Simulation summary

- β-Si3N4 [P63/m], C on Si's site next to Hf on Si's site, net spin 1 μB at charge -1 and 0 μB at charge -2: HISS (remark: it has rearranged away from the named sites) mass-weighted displacement ΔQ between the charge states (-1/-2) 6.18 amu^½ Å, largest displacement of an atom between the charge states (-1/-2) 1.17 Å
- reaction LaCl3(CO)(g) + e⁻ → LaCl3(g) + CO⁺(g) + 2e⁻: CCSD(T)//ωB97X-D3(BJ) (remark: not checked against measurements) thermochemical threshold energy at 0 K 14.47 eV